SrRh2Sb (space group R-3m); r2SCAN; absorption of a small sphere in water (400 to 700 nm) 17 μm²/μm³; absorption of a small sphere in water (700 to 1350 nm) 5.8 μm²/μm³
tetragonal La4YAg (space group P4/mmm); r2SCAN; absorption of a small sphere in water (400 to 700 nm) 19 μm²/μm³; absorption of a small sphere in water (700 to 1350 nm) 4.4 μm²/μm³
BiPdTe (space group P213); r²SCAN+rVV10; absorption of a small sphere in water (400 to 700 nm) 12 μm²/μm³; absorption of a small sphere in water (700 to 1350 nm) 4.6 μm²/μm³
monoclinic NiCu4Zn (space group C2/m); r2SCAN; absorption of a small sphere in water (400 to 700 nm) 20 μm²/μm³; absorption of a small sphere in water (700 to 1350 nm) 4.4 μm²/μm³
HfAuZn2 (space group P4/mmm); r2SCAN; absorption of a small sphere in water (400 to 700 nm) 24 μm²/μm³; absorption of a small sphere in water (700 to 1350 nm) 5.3 μm²/μm³
Ni6Ge2B (space group P-62m); r2SCAN; absorption of a small sphere in water (400 to 700 nm) 15 μm²/μm³; absorption of a small sphere in water (700 to 1350 nm) 5.5 μm²/μm³
tetragonal Ca2Rh5ZnAs2 (space group P4/mbm); r2SCAN; absorption of a small sphere in water (400 to 700 nm) 19 μm²/μm³; absorption of a small sphere in water (700 to 1350 nm) 5.1 μm²/μm³
monoclinic Ca2Ir2Si2C (space group C2/m); r2SCAN; absorption of a small sphere in water (400 to 700 nm) 16 μm²/μm³; absorption of a small sphere in water (700 to 1350 nm) 6.4 μm²/μm³
orthorhombic Sr3In4Ge4 (space group Immm); r2SCAN; absorption of a small sphere in water (400 to 700 nm) 13 μm²/μm³; absorption of a small sphere in water (700 to 1350 nm) 4.0 μm²/μm³
Mg2Ni3Si (space group P63/mmc); r2SCAN; absorption of a small sphere in water (400 to 700 nm) 20 μm²/μm³; absorption of a small sphere in water (700 to 1350 nm) 4.6 μm²/μm³
MgInSn3 (space group Ama2); r2SCAN; absorption of a small sphere in water (400 to 700 nm) 9.7 μm²/μm³; absorption of a small sphere in water (700 to 1350 nm) 2.8 μm²/μm³
hexagonal LaNi4Ga6 (space group P-6m2); r2SCAN; absorption of a small sphere in water (400 to 700 nm) 17 μm²/μm³; absorption of a small sphere in water (700 to 1350 nm) 4.3 μm²/μm³
rhombohedral Sc8As3SeS4 (space group R-3m); r2SCAN; absorption of a small sphere in water (400 to 700 nm) 16 μm²/μm³; absorption of a small sphere in water (700 to 1350 nm) 21 μm²/μm³
cubic ZrTaMoIr (space group F-43m); r2SCAN; absorption of a small sphere in water (400 to 700 nm) 7.3 μm²/μm³; absorption of a small sphere in water (700 to 1350 nm) 3.2 μm²/μm³
orthorhombic BaSrAuGe3 (space group Fmmm); r2SCAN; absorption of a small sphere in water (400 to 700 nm) 12 μm²/μm³; absorption of a small sphere in water (700 to 1350 nm) 6.5 μm²/μm³
orthorhombic BaIrGa3 (space group Imma); r2SCAN; absorption of a small sphere in water (400 to 700 nm) 13 μm²/μm³; absorption of a small sphere in water (700 to 1350 nm) 3.7 μm²/μm³